Simulation summary

Rh2Pt7 (space group P-31m), (10-10) surface, 12.4 Å film by PBEsol -> work function Φ 5.2 eV
Sr4N2BrI (space group R-3m), neutral Sr vacancy (site 1 of 2), 32-atom cell by BEEF-vdW -> total spin moment per cell 1.998 μ_B, maximum spin magnetic moment on a single atom 0.400 μ_B
MnPt₃O₈ (space group R-3m), 2D sheet, 1L nanosheet by optB88-vdW (remark: not the ground state) -> maximum spin magnetic moment on a single atom 2.724 μ_B
Mg4La6BC (space group C2/m) by PBEsol+D3(BJ) (remark: doubtful: it includes the strain energy of another functional's geometry) -> formation energy 0.0 eV per atom
Nb4WC2N3 (space group P3m1) by r2SCAN+SOC -> N(E) within ~0.4 eV of EF 0.317 states/eV per atom
Ge₃Si₇C₂ (space group P3m1), V_Ge⁰ (next to 4 Si), calculated in a cell of 48 atoms by OFR2 -> N(E) within ~0.4 eV of EF 0.167 states/eV per atom
Hf₃Cu₂Zn₃ (space group P-62m) by PBEsol -> N(E) within ~0.4 eV of EF 0.793 states/eV per atom
ilmenite-type ZnSiO3 (space group R-3) by rigid-ion Morse (force field) -> polycrystalline shear modulus in the Voigt-Reuss-Hill approximation 80.91 GPa, VRH Young's modulus 213.8 GPa, elastic stiffness coefficient c11 378.6 GPa, elastic stiffness coefficient c12 166.1 GPa, elastic stiffness coefficient c13 83.59 GPa, elastic stiffness coefficient c33 376.6 GPa